formula  space group  system  functional  result
Ti4O3N  Pm-3m  -  r2SCAN meta-GGA  net magnetic moment 0.0 μB/atom
Ga4SnSb2Te  I-42m  -  HSE06, with r2SCAN's spin-orbit correction  theoretical band gap in the cell 0.47 eV
Ti2MoIr  No. 225  -  r2SCAN meta-GGA  bulk modulus 221 GPa
CaMg2As2  No. 164  -  HSE06 hybrid DFT  formation energy -1.1 eV/atom
AgZnPS4  No. 33  -  HSE06 hybrid DFT  formation energy -0.5 eV/atom
(101)-oriented BaPd2Sb2 surface  No. 129  -  r2SCAN meta-GGA  work function 2.9 eV
NbRh  P4/mmm  (112) surface  r2SCAN meta-GGA  surface energy 2.5 J/m2
InSn2Sb  I-42d  -  MS2  net magnetic moment 0.0 μB/atom
AgAlTe2  No. 122  -  r2SCAN+rVV10  net magnetic moment 0.0 μB/atom
AgInI4  P2/c  (11-1) surface  r2SCAN+rVV10  surface energy 0.2 J/m2
IrSbTe  No. 198  -  HSE06 hybrid DFT  volume 22 Å³/atom
Fe5CoGa2  P-4m2  -  revTPSS  volume 11 Å³/atom